| Compound | Space group | System | Method | Volume [Å³/atom] |
|---|---|---|---|---|
| HgZn4Se2Te3 | R3m | +1.2% uniaxial strain along [11-20] | PBEsol | 27.0 |